First-principles data

crystal  symmetry  functional  result  expt.
PbSi2O5  Pmn21  DFT-r2SCAN  volume per atom 14.7 Å^3/atom  -
Nb3Sb  Pm-3n  DFT-r2SCAN  ρ_calc 9.03 g/cm³; energy above the lowest-energy combination of other phases -140 meV atom⁻¹; cohesion energy 5.82 eV atom⁻¹; total density of states (TDOS) at EF 0.33 per eV per atom  density 9.126 g/cm³ (β-W)
PbAs2O6  P6_3/mcm, no. 193  G0W0 with spin-orbit coupling  calculated Eg 4.64 eV  -
AgTi2TaS6  P3m1, no. 156  r2SCAN+rVV10  ΔEf -1.26 eV atom⁻¹  -